Computed values

| crystal | symmetry | case | method | remark | result | measured |
|---|---|---|---|---|---|---|
| Zr2GeSn | #156 | - | r2SCAN | - | density of states within about 0.2 eV of the Fermi level 0.664 states/eV per atom | - |
| SnSi3C2Ge2 | #6 | [001]–[010] shear strain: +4.5% | PBEsol | - | density of states within about 0.2 eV of the Fermi level 0.254 states/eV per atom | - |
| alabandite (MnS) | - | under biaxial strain of +2.4% in the (001) plane | PBE | not the ground state | density of states within about 0.2 eV of the Fermi level 0.465 states/eV per atom; mean Fermi velocity 5.076 10⁵ m/s; spin polarisation near the Fermi level 7.43 %; largest spin moment on one atom 4.106 μB; energy relative to the unstrained cell 5.808 meV/atom; mean in-plane stress, positive in tension 2.214 GPa | unstrained MnS (α, Fm-3m): ordered moment 5 μB (for Mn, low temperature, neutron diffraction) |
| SbB2N3 | #42 | at the lattice parameters of AlB2N3 | LDA | - | density of states within about 0.2 eV of the Fermi level 0.093 states/eV per atom | - |
| Re6IrPd | #187 | at the lattice parameters of Mn6IrPd | PBEsol | - | density of states within about 0.2 eV of the Fermi level 0.378 states/eV per atom | - |
| Ag2F3 | #167 | - | revPBE | - | density of states within about 0.2 eV of the Fermi level 1.081 states/eV per atom | - |
| TaVCSi | #160 | external pressure of 15 GPa | SCAN | - | density of states within about 0.2 eV of the Fermi level 0.866 states/eV per atom; mean Fermi velocity 3.517 10⁵ m/s | - |
| Ti3Co3GeSi2 | #189 | external pressure of 12 GPa | PBE | - | density of states within about 0.2 eV of the Fermi level 0.714 states/eV per atom | - |
| Sn2PbSi | R3m | on the lattice of Sn2GeSi | PBE | - | density of states within about 0.2 eV of the Fermi level 0.085 states/eV per atom | - |
| In2Cu | #225 | at 20 GPa, starting from the Fm-3m structure | PBEsol | - | density of states within about 0.2 eV of the Fermi level 0.262 states/eV per atom; mean Fermi velocity 13.43 10⁵ m/s | - |
| AgCuGa | I4mm | - | PBEsol | - | density of states within about 0.2 eV of the Fermi level 0.241 states/eV per atom; mean Fermi velocity 11.25 10⁵ m/s | - |
| ZrTiGe2Si2 | #5 | - | LDA | - | density of states within about 0.2 eV of the Fermi level 0.354 states/eV per atom | - |
| AgTaW2 | #35 | - | PBEsol | - | density of states within about 0.2 eV of the Fermi level 0.587 states/eV per atom; mean Fermi velocity 4.907 10⁵ m/s; Drude plasma energy (mean over directions) 5.503 eV; resistivity times mean free path, ρλ (mean over directions) 9.573 10⁻¹⁶ Ω m² | - |
| NiFe | R-3m | - | r2SCAN | - | density of states within about 0.2 eV of the Fermi level 0.819 states/eV per atom; mean Fermi velocity 3.852 10⁵ m/s; spin polarisation near the Fermi level -68.05 %; largest spin moment on one atom 2.772 μB | Fe0.5Ni0.5 (alloy, Fm-3m): ordered moment 2.6 μB (for Fe, neutron diffraction and magnetometry) |
| hexagonal close-packed Zn | - | under uniaxial strain of +2% in the [0001] direction | LDA | - | density of states within about 0.2 eV of the Fermi level 0.193 states/eV per atom | - |
| AgCu2Au | P3m1 | -2.4% biaxial strain in the (10-10) plane | r2SCAN | - | density of states within about 0.2 eV of the Fermi level 0.273 states/eV per atom; mean Fermi velocity 11.86 10⁵ m/s | - |
| Al4Se3Te3 | P2/m | -0.5% biaxial strain in the (001) plane | PBE+D3(BJ) | - | density of states within about 0.2 eV of the Fermi level 0.180 states/eV per atom; energy relative to the unstrained cell 0.561 meV/atom; mean in-plane stress, positive in tension -0.662 GPa | - |
| NiPd | #166 | - | r2SCAN | - | density of states within about 0.2 eV of the Fermi level 0.544 states/eV per atom; mean Fermi velocity 5.070 10⁵ m/s; largest spin moment on one atom 1.037 μB | - |
| Sr2TiMnO6 | P4/mmm | at 8 GPa | PBEsol | not the ground state; doubtful | density of states within about 0.2 eV of the Fermi level 0.074 states/eV per atom; spin polarisation near the Fermi level 98.12 % | - |
| FeNiB2 | Amm2 | - | WC | - | density of states within about 0.2 eV of the Fermi level 0.448 states/eV per atom; mean Fermi velocity 3.059 10⁵ m/s; spin polarisation near the Fermi level 6.59 %; largest spin moment on one atom 0.948 μB | - |
| Ni6SbTe2 | #107 | under biaxial strain of +2% in the (110) plane | PBEsol | - | density of states within about 0.2 eV of the Fermi level 0.718 states/eV per atom | - |
| alpha-NiS | #194 | under uniaxial strain of +1% in the [1-100] direction | LDA | - | density of states within about 0.2 eV of the Fermi level 0.605 states/eV per atom; energy relative to the unstrained cell 0.363 meV/atom; uniaxial stress, positive in tension 0.957 GPa | - |
| TlCu4Se3 | P4/mmm | - | PW91 | - | density of states within about 0.2 eV of the Fermi level 0.381 states/eV per atom | - |
| rock-salt TiC | #225 | - | LDA (VWN) | - | density of states within about 0.2 eV of the Fermi level 0.152 states/eV per atom; mean Fermi velocity 5.567 10⁵ m/s | - |